First-principles data

We ran PBEsol on InAlPSb (Pmc21) (remark: without LO-TO splitting) and found that its highest phonon wavenumber at q = 0 (without LO–TO splitting) is 379 cm^-1.
We ran MACE-MPA-0 (machine-learned potential) on V6GaFe (Pm-3, no. 200) (remark: without LO-TO splitting) and found that its highest phonon wavenumber at q = 0 (without LO–TO splitting) is 160 cm^-1.
When CoMn2NbO6 (P1, no. 1) is calculated with PBEsol (remark: without LO-TO splitting), the highest phonon wavenumber at q = 0 (without LO–TO splitting) is 643 cm^-1.
We ran rVV10 on C4H15B11Br6Ge (P-1, no. 2) (remark: without LO-TO splitting) and found that its highest phonon wavenumber at q = 0 (without LO–TO splitting) is 3109 cm^-1.
When Tl3BiTe4 (I4/mmm, no. 139) is calculated with PET-MAD-S 1.6 (machine-learned potential) (remark: without LO-TO splitting), the highest phonon wavenumber at q = 0 (without LO–TO splitting) is 104 cm^-1.
We ran r2SCAN on MgHgSeTe (Pmm2, no. 25) (remark: without LO-TO splitting) and found that its highest phonon wavenumber at q = 0 (without LO–TO splitting) is 273 cm^-1.
We ran PET-MAD-S 1.6 (machine-learned potential) on Al4GaN4As (I-4m2) (remark: without LO-TO splitting) and found that its highest phonon wavenumber at q = 0 (without LO–TO splitting) is 747 cm^-1.
We ran MACE-MPA-0 (machine-learned potential) on Cd2Sn5S7 (R3m, no. 160) (remark: without LO-TO splitting) and found that its highest phonon wavenumber at q = 0 (without LO–TO splitting) is 272 cm^-1.
We ran BEEF-vdW on Cr3In (Pm-3n, no. 223) (remark: without LO-TO splitting) and found that its highest phonon wavenumber at q = 0 (without LO–TO splitting) is 280 cm^-1.
We ran PBEsol+D3 on Na2CdSTe (P3m1) (remark: without LO-TO splitting) and found that its highest phonon wavenumber at q = 0 (without LO–TO splitting) is 273 cm^-1.
When Ag5FBr4 (I4/mmm) is calculated with PET-MAD-S 1.6+D3(BJ) (machine-learned potential) (remark: without LO-TO splitting), the highest phonon wavenumber at q = 0 (without LO–TO splitting) is 227 cm^-1.
We ran PET-OMat-S (machine-learned potential) on Mn2Fe3Co2Ni3 (P4/mmm, no. 123) (remark: without LO-TO splitting) and found that its highest phonon wavenumber at q = 0 (without LO–TO splitting) is 279 cm^-1.